When amorphous Ti48B12N40 (melt-quenched) is calculated with DFT-PBEsol (remark: some light atoms bonded to each other; a learned potential made the glass), the shortest distance from B to the nearest B is 1.64 Å, the shortest distance from B to the nearest N is 1.40 Å, the shortest distance from B to the nearest Ti is 2.10 Å, the shortest distance from N to the nearest N is 2.48 Å, the shortest distance from N to the nearest Ti is 1.87 Å and the shortest distance from Ti to the nearest Ti is 2.54 Å.
We ran DFT-PBEsol on randomly located boron interstitial defects (B_i) in cobalt [P6<sub>3</sub>/mmc, hexagonal] (defect-to-lattice-site ratio 6.2:100, initial spin moments aligned parallel) (remark: many defects may have changed form on relaxing; not fully relaxed) and found that its shortest distance from B to the nearest B is 1.79 Å, its shortest distance from B to the nearest Co is 1.83 Å and its shortest distance from Co to the nearest Co is 2.17 Å.